PBEsol predicts that Si: the Si(001) surface with 2 Ge, 1 Si and 2 H added, structure a2da1b has a ΔE vs. initial structure of 0.57 eV.